TlAuS2 (P4/mbm) by HSE06 with spin-orbit coupling → HSE06+SOC band gap indirectness (E_dir − Eg) 0.76 eV